DFT results

Y-Pt-Cu-Au compound YPt₂Cu₆Au₄ (Immm, #71), (001) facet by RPBE (remark: on the YPt2Au2 side of (001), nearest to Pt) -> activation barrier Ea for dissociating gaseous CO₂ on the surface, calculated with the RPBE functional 0.71 eV, dissociation barrier of adsorbed CO₂ (RPBE) 1.40 eV, CO₂ dissociation TS energy (RPBE) 0.71 eV, DFT-RPBE energy of side-by-side CO₂ dissociation products 0.13 eV
Ga₂S₃ (gallium sulfide) (R3̄m, #166), (0001) facet by r²SCAN+rVV10 (remark: the crystal distorts in a learned potential) -> electron affinity χ from a semilocal functional 6.23 eV, ionisation energy I at the semilocal level 6.74 eV
Hf₃InGaN₂ (hafnium indium gallium nitride) (P2/m, #10), (001) facet by PET-MAD, on structures that it relaxed and DFT didn't (remark: on (001), next to Ga) -> energy barrier for dissociating gaseous H₂O on the surface from a machine learning force field (MLFF), with structures optimised by the same model 0.04 eV, activation energy for H₂O* dissociation (ML potential energies and geometries) 0.53 eV, energy of the H₂O dissociation transition state, optimised and evaluated with a machine-learned interatomic potential 0.04 eV
Ni₃Nb₇O₂₀ (nickel niobium oxide) (Amm2, #38) by r²SCAN -> ΔEf -2.55 eV atom⁻¹
AgCuMgSiTe₃Se (P1, #1) by r²SCAN+rVV10 -> ΔEf -0.38 eV atom⁻¹
zinc-blende AlP (F4̄3m, #216) by r²SCAN+rVV10 -> mean atomic volume 20.5 Å3/atom
Zr-Ni-Zn compound ZrNi₃Zn₉ (C2/m, #12), (011) facet, spin-restricted by r²SCAN -> surface formation energy 1.53 J/m^2
SrTi₃O₇ (strontium titanium oxide) (Cm, #8) by r²SCAN -> total magnetic moment per atom 0.00 Bohr magnetons per atom
Ti₇Pt₈AlSi₈ (titanium platinum aluminum silicide) (F4̄3m, #216), face: (2 2 1) by r²SCAN -> mean surface energy of the equilibrium morphology 1.82 J/m^2, flatness of the equilibrium crystal shape 1, equilibrium crystal shape (ECS) elongation 1, sphericity of the equilibrium crystal shape 0.92, formation energy of a 5-nanometer particle -0.749 eV atom⁻¹
Zr₇Co₄As₈ (zirconium cobalt arsenide) (F4̄3m, #216) by r²SCAN -> ΔEf -0.94 eV atom⁻¹
C40 TaSi₂ (P6₄22, #181), (101̄2) facet by r²SCAN -> surface formation energy 2.27 J/m^2
Cd₅Sn₃Ge₂N₁₀ (Pna2₁, #33) by r²SCAN -> mean atomic volume 14.6 Å3/atom